First-principles data

Within r²SCAN with HSE06 band edges, a sodium antisite on the gallium site in Na2Ga2GeO6 (C2/m, no. 12) (remark: further charges may be stable) is found to have an unpaired electron number in the q = -1 state of 1 and an unpaired electron number in the q = -2 state of 0.00.

GeSb (germanium antimonide) (C2/m, no. 12) was studied in r²SCAN+rVV10, where its E_exfol equals 20.3 meV/Å^2, its exfoliation energy equals 83 meV per atom and its depth of the monolayer valence band maximum below the vacuum level equals 5.17 eV.

Within r2SCAN, the Sr6CaSn(BO3)6(31-42) surface (R-3, no. 148) (terminated by Sr (out of Sr3B3O5), with O, a half layer of O, a half layer of O, Sr2B3O5 (out of Sr3B3O5) and O beneath) is found to have an outward relaxation of surface Sr atoms relative to the slab center of -0.21 Å.

Y on La's site in hexagonal La2O3 (P-3m1) (in the growth that favours it most) was studied in r²SCAN with HSE06 band edges (remark: further charges may be stable), where its formation energy at the VBM for charge state +2 equals -1.23 eV and its formation energy at the VBM for charge state 0 equals 0.40 eV.

Within r²SCAN+rVV10 with HSE06 band edges, a germanium-for-antimony substitution in Sr5Al2Sb6 (Pnma, no. 62) (8d site (0.17, 0.56, 0.17)) (remark: further charges may be stable) is found to have an unpaired electron number in the q = 0 state of 1 and an unpaired electron number in the q = -1 state of 0.00.

The (211) surface of HfZrO4 (HZO) (I41md, no. 109) (O-terminated, with Zr, O, O and Zr beneath, from the bulk band edges) was studied in r2SCAN, where its ionization potential equals 6.8 eV.

the MgNiGe(001) surface (Pnma, no. 62) (Mg-terminated, with Ge beneath) was studied in r2SCAN, where its outward relaxation of surface Mg atoms relative to the slab center equals -0.18 Å.

the Gd3CI3(100) surface (P21/m, no. 11) (terminated by 2 I, with Gd beneath) was studied in r²SCAN+rVV10, where its magnetization integrated within the sphere around each topmost Gd atom equals 7.02 Bohr magnetons.

A small hole polaron in Cd2TeSe (I-42d, no. 122) was studied in r²SCAN+rVV10 (remark: no self-trapped carrier was found), where its trapping energy E_trap equals 0.00 eV.

A cadmium antisite on the tellurium site in MgCd4Te5 (I-4m2, no. 119) (2c site at fractional coordinates (0, 0.5, 0.25), growth optimized for forming this defect) was studied in r²SCAN+rVV10 with HSE06 band edges (remark: further charges may be stable), where its formation energy at the VBM for charge state +2 equals 0.25 eV, its formation energy at the VBM for charge state +1 equals 1.22 eV, its formation energy at the VBM for charge state 0 equals 2.14 eV, its formation energy at the VBM for charge state -1 equals 3.77 eV and its formation energy at the VBM for charge state -2 equals 5.83 eV.

Within r²SCAN+rVV10 with HSE06 band edges, La vacancy in La2AuScTe5 (Cmc21) (site 4a at 0 0.12 0.38) is found to have a (0/1-) level relative to the valence band maximum of 0.01 eV, a (0/1-) level's depth below the conduction band minimum of 0.44 eV, a (1-/2-) level relative to the valence band maximum of 0.03 eV, a (1-/2-) level's depth below the conduction band minimum of 0.42 eV, a (2-/3-) level relative to the valence band maximum of 0.07 eV and a (2-/3-) level's depth below the conduction band minimum of 0.37 eV.

The (10-10) surface of La(CO3)F (lanthanum fluorocarbonate) (P-62m, no. 189) (O-terminated, with C beneath, from the bulk band edges) was studied in r2SCAN, where its ionization potential equals 6.2 eV.

Mg on Hf's site next to Sc on Hf's site in HfO2 (Pca21) was studied in PBE0 (remark: the host may rearrange around Mg_Hf–Sc_Hf(+1); the host may rearrange around Mg_Hf(+1)), where its binding energy Eb for (Mg_Hf–Sc_Hf)¹⁺ from Mg_Hf¹⁺ + Sc_Hf⁰ (isolated defects minus complex) equals 0.72 eV.

the Ba3InP3(001) surface (Pnma, no. 62) (terminated by a half layer of Ba, with Ba, P, P, P, Ba, In, In, Ba, P, P, P, Ba, 2 Ba and Ba beneath) was studied in r²SCAN+rVV10, where its scalar surface stress ½ Tr f (positive if tensile) equals 0.2 N/m.

A self-trapped hole in InSbSe (Cm) was studied in r²SCAN+rVV10 (remark: no self-trapped carrier was found), where its trapping energy E_trap equals 0.00 eV.

A sodium–chlorine defect pair (Na_Cu–Cl_O) in Cu2O (cuprous oxide) (Pn-3m, no. 224) was studied in HSE06 (remark: Cl_O–Na_Cu(-1) has rearranged away from the named sites; the host may rearrange around Cl_O(-1)), where its binding energy Eb for EF at the CBM (isolated defects minus complex) equals 0.30 eV.

The (110) surface of LiIO3 (lithium iodate) (Pna21, no. 33) (LiO-terminated, with Li beneath) was studied in r2SCAN, where its γ_surf equals 0.4 J/m^2.

A native oxygen interstitial in Li8Ta2O9 (P-1, no. 2) was studied in HSE06, where its (2+/1+) level relative to the valence band maximum equals 0.86 eV, its (2+/1+) level's depth below the conduction band minimum equals 4.70 eV, its (1+/0) level relative to the valence band maximum equals 1.44 eV, its (1+/0) level's depth below the conduction band minimum equals 4.12 eV, its (0/1-) level relative to the valence band maximum equals 1.77 eV and its (0/1-) level's depth below the conduction band minimum equals 3.79 eV.

B on Be's site in wurtzite BeO (P63mc) was studied in HSE06, where its total magnetisation (charge state +1) equals 0 Bohr magnetons, its total magnetisation (charge state -1) equals 0 Bohr magnetons and its total magnetisation (charge state -3) equals 0 Bohr magnetons.

Within HSE06, a random solid solution of Ta2V0.333Mg0.667O6 (P42/mnm, no. 136) is found to have a theoretical bandgap energy of 1.6 eV.

Within r2SCAN, Gd3GaO6 (Cmc21, no. 36) is found to have a distance between the nearest gallium and oxygen atoms of 1.84 Å and a distance between the nearest gadolinium and oxygen atoms of 2.23 Å.

Within r2SCAN, the YNiGaGe2(010) surface (Cmmm, no. 65) (GaGe-terminated, with Ni beneath) is found to have an outward relaxation of surface Ge atoms relative to the slab center of 0.08 Å and an outward relaxation of surface Ga atoms relative to the slab center of -0.15 Å.

A fluorine antisite on the bismuth site in Ca2BiF (P21/c, no. 14) was studied in r²SCAN+rVV10 with HSE06 band edges (remark: further charges may be stable), where its unpaired electron number in the q = +2 state equals 0.00, its unpaired electron number in the q = +1 state equals 1 and its unpaired electron number in the q = 0 state equals 0.00.

Within r²SCAN+rVV10, Ba2Bi2Se5 (P-3m1, no. 164) is found to have a formation enthalpy of -1.2 eV/atom.

A random solid solution of BeTe1−xSex (x = 0.108) (F-43m, no. 216) was studied in HSE06, where its theoretical Eg^SOC equals 2.44 eV and its theoretical band gap bowing parameter equals 0.71 eV.

Within r²SCAN with HSE06 band edges, a hydrogen interstitial in Ba4Zr3O10 (I4/mmm, no. 139) is found to have a (1+/1-) level relative to the valence band maximum of 3.27 eV and a (1+/1-) level's depth below the conduction band minimum of 1.42 eV.

the Sc5As4Se(010) surface (Immm, no. 71) (Sc5As4Se-terminated, with Sc5As4Se beneath) was studied in r2SCAN, where its scalar surface stress ½ Tr f (positive if tensile) equals 1.7 N/m.

the filled beta-Mn-type Mo3Pd2N(100) surface (terminated by a half layer of MoN, with Pd beneath) was studied in r2SCAN, where its vacuum work function equals 4.3 eV.

Within r²SCAN+rVV10 with HSE06 band edges, Zn vacancy in MgZnSe2 (Pmn21) is found to have a (1-/2-) level relative to the valence band maximum of 1.55 eV and a (1-/2-) level's depth below the conduction band minimum of 1.46 eV.

Within r2SCAN, a dilute titanium-for-yttrium substitution in tetragonal yttrium dicarbide (I4/mmm, no. 139) is found to have an E_sol at the solubility limit of 2.64 eV, a change in volume on solute incorporation of -8.0 Å³ per solute atom and a magnetic moment of the solute atom of 0.8 Bohr magnetons.

Within r²SCAN+rVV10, the AgZn2InTe4(101) surface (I-42m, no. 121) (terminated by a half layer of Ag, with Te beneath, from the bulk band edges) is found to have an electron affinity (EA) of 4.2 eV.

Within r²SCAN with HSE06 band edges, an yttrium-for-strontium substitution in Ruddlesden-Popper SrLa2Al2O7 (remark: further charges may be stable) is found to have a (1+/0) level relative to the valence band maximum of 4.35 eV and a (1+/0) level's depth below the conduction band minimum of 0.02 eV.